Simulation summary

* IrLi (space group P-6m2): DFT-r2SCAN elastic constant (C11) 413 GPa, elastic constant (C12) 203 GPa, elastic constant (C13) 26.0 GPa, elastic constant (C33) 221 GPa, elastic constant (C44) 25.7 GPa
* V2O3F3 (space group P1): r2SCAN+U elastic constant (C45) -2.0 GPa, elastic constant (C46) 4.9 GPa, elastic constant (C56) -15.3 GPa
* PdBa2P3 (space group P2_1/c): r2SCAN+rVV10 elastic constant (C46) -3.6 GPa
* CuLiO2 (space group C2/m): DFT-r2SCAN elastic constant (C46) 4.3 GPa
* AgPtCa2 (space group P2_1/m): DFT-r2SCAN elastic constant (C11) 84.1 GPa, elastic constant (C12) 46.1 GPa, elastic constant (C13) 33.8 GPa, elastic constant (C22) 87.0 GPa, elastic constant (C23) 46.2 GPa, elastic constant (C33) 66.0 GPa
* GaAu4Ag3 (space group I4/mmm): DFT-r2SCAN elastic constant (C11) 143 GPa, elastic constant (C12) 108 GPa, elastic constant (C13) 116 GPa, elastic constant (C33) 146 GPa, elastic constant (C44) 41.3 GPa, elastic constant (C66) 16.7 GPa
* Sn2Zr3Se8 (space group C2/m): r2SCAN+rVV10 elastic constant (C46) 3.5 GPa
* In5Sn3 (space group P4/mmm): DFT-r2SCAN (remark: elastically unstable) elastic constant (C11) 53.9 GPa, elastic constant (C12) 39.7 GPa, elastic constant (C13) 40.9 GPa, elastic constant (C33) 45.2 GPa, elastic constant (C44) 9.9 GPa, elastic constant (C66) -1.5 GPa